{"formula": "Co2Cu4AgAl", "sg": "Pmm2", "xc": "BEEF-vdW", "remark": "doubtful: it includes the strain energy of another functional's geometry", "ΔH_mix relative to Co2Cu5Al (Pmm2) and Co2Ag5Al (Pmm2) [meV/atom]": 37.43}